{"compound": "SrIrRh2Ga4", "space_group": "R-3m", "method": "vdW-DF3-opt1", "electronic DOS in a window of about ±0.2 eV centered on the Fermi energy [states/eV per atom]": 0.405}
{"compound": "hexagonal Ba2Li2PSb", "space_group": "P-6m2", "method": "DFT-LDA", "hole conductivity effective mass (directional harmonic mean) [m0]": 0.288}
{"compound": "tetragonal GaRhZr4", "space_group": "I422", "system": "(100) surface, film 6.6 angstroms in thickness", "method": "GGA-PBEsol", "electronic DOS in a window of about ±0.2 eV centered on the Fermi energy [states/eV per atom]": 0.968}
{"compound": "rhombohedral Cu2NiSr", "space_group": "R-3m", "system": "(11-20) surface, film 6.2 angstroms in thickness", "method": "HSE06 hybrid DFT", "calculated E_gap [eV]": 0.0}
{"compound": "ilmenite CdSnO3", "space_group": "R-3", "system": "P substituting for Cd, 1 in 8", "method": "GGA-PBEsol", "calculated occupied-unoccupied gap [eV]": 0.000}
{"compound": "Rb2KPdF6", "space_group": "I4/m", "system": "neutral Rb vacancy, 30-atom cell", "method": "r2SCAN meta-GGA", "electronic DOS in a window of about ±0.4 eV centered on the Fermi energy [states/eV per atom]": 0.345}
{"compound": "TaNb3N5", "space_group": "Cm", "method": "PET-MAD-S 1.6 (machine-learned potential)", "atomic volume [Å^3/atom]": 11}
{"compound": "orthorhombic Ni8Gd2SiGe", "space_group": "Immm", "method": "GGA-PBEsol", "heat of formation [eV/atom]": -0.6}
{"compound": "rhombohedral In3MgCa2Sr2", "space_group": "R3m", "method": "r2SCAN+SOC", "remark": "doubtful: it includes the strain energy of another functional's geometry", "mixing energy relative to Sr4MgIn3 and Ca4MgIn3 in the R-3m structure [meV/atom]": 8.741}
{"compound": "cubic Pd3YS4", "space_group": "Pm-3n", "system": "point defect P_S, sublattice concentration 1/16", "method": "MS0", "electronic DOS in a window of about ±0.4 eV centered on the Fermi energy [states/eV per atom]": 0.261}
{"compound": "L12 Pt3Ti", "system": "point defect Ir_Pt, sublattice concentration 1/24", "method": "r2SCAN meta-GGA", "energy of substitution [eV]": 0.0}
{"compound": "orthorhombic VTi3O8", "space_group": "Immm", "method": "WC", "remark": "doubtful: it includes the strain energy of another functional's geometry", "heat of formation [eV/atom]": -3.1}
{"compound": "Sc3Rh2In4", "space_group": "P-6", "system": "Al substituting for In (12-fold site), 1 in 12", "method": "r2SCAN+SOC", "electronic DOS in a window of about ±0.4 eV centered on the Fermi energy [states/eV per atom]": 0.508}
{"compound": "monoclinic BiScSb2Se6", "space_group": "Cm", "method": "rVV10", "Hill-averaged shear modulus GH [GPa]": 20.29, "modulus of elasticity (Hill average) [GPa]": 51.21, "Voigt-Reuss-Hill Poisson ratio ν_VRH": 0.262}
{"compound": "La3B2N4", "system": "(100) slab, thickness of about 7 Å, with substitution of the outermost La by Y", "method": "GGA-PBEsol", "mean nearest-neighbor separation [Å]": 1.762, "distance between the outermost atomic planes [Å]": 5.207, "nearest-neighbor distance between a substituted site and the rest of the film [Å]": 2.230}
{"compound": "Mg3BN3", "space_group": "P63/mmc", "system": "Pd substituting for Mg (3-fold site), 1 in 24", "method": "BEEF-vdW", "remark": "doubtful", "total magnetic moment per cell [μ_B]": 0.365, "largest local spin magnetic moment μ_spin [μ_B]": 0.166}